Computed values

With r2SCAN, we obtain for B on a Si site at the Si-terminated NiSi2(111)/N-terminated TiN(111) coincidence interface (preferred site, area per solute 0.88 nm², surface cell ratio 7:12, relative rotation 10.9°, residual TiN strain -2.8% / -2.8%) (remark: an idealized interface, with no sites tried inside the TiN) a shortest B-N distance from the solute of 1.33 Å, a shortest B-Ni distance from the solute of 1.81 Å, a Bader charge of the B solute of 1.07 e and a Voronoi volume of the B solute of 13.3 Å³.